Computed values

- (0001) Sc₃Cd surface [No. 194], 10.4 Å thin film: DFT-PBEsol density of electronic states g(E) within roughly 0.2 eV on either side of the Fermi level 1.857 states/eV per atom
- WP, (11-20) film, about 10 Å thick, with Sb for the outermost P: WC density of electronic states g(E) within roughly 0.2 eV on either side of the Fermi level 0.645 states/eV per atom
- titanium phosphide (TiP) [No. 194], (112̄0) face, 8.6 Å thin film: DFT-PBEsol density of electronic states g(E) within roughly 0.2 eV on either side of the Fermi level 0.685 states/eV per atom
- NbMoSe4 [Cm], sheet, 3 layers: PBE+D3(BJ) density of electronic states g(E) within roughly 0.2 eV on either side of the Fermi level 0.600 states/eV per atom
- (110) Ta₂W surface [No. 123], 9.2 Å thin film: DFT-PBE (remark: doubtful) density of electronic states g(E) within roughly 0.2 eV on either side of the Fermi level 0.959 states/eV per atom
- (001) orthorhombic chromium monoboride surface, 8.7 Å thin film: DFT-r2SCAN (remark: doubtful) density of electronic states g(E) within roughly 0.2 eV on either side of the Fermi level 0.565 states/eV per atom, spin polarization near the Fermi level 18.31 %, maximum site-projected spin moment 2.355 μ_B
- corundum-type titanium(III) oxide [No. 167]: DFT-PBE (remark: doubtful) density of electronic states g(E) within roughly 0.2 eV on either side of the Fermi level 0.407 states/eV per atom
- RhCuAl2 [P4/mmm], (110) surface, 8.4 Å film: DFT-PBEsol density of electronic states g(E) within roughly 0.2 eV on either side of the Fermi level 0.429 states/eV per atom
- (001) Ir₂Pd₃ surface [No. 71], 13.6 Å thin film: vdW-DF-cx density of electronic states g(E) within roughly 0.2 eV on either side of the Fermi level 1.474 states/eV per atom
- (001) HfZr₂N₃ surface [No. 139], 13.7 Å thin film: DFT-r2SCAN density of electronic states g(E) within roughly 0.2 eV on either side of the Fermi level 0.325 states/eV per atom
- TiW2CN2 [P-6m2], (11-20) surface, 4.3 Å film: DFT-r2SCAN density of electronic states g(E) within roughly 0.2 eV on either side of the Fermi level 0.684 states/eV per atom
- Ru2CoPtAl4 [P4/mmm], (110) surface, 6.3 Å film: DFT-r2SCAN density of electronic states g(E) within roughly 0.2 eV on either side of the Fermi level 0.555 states/eV per atom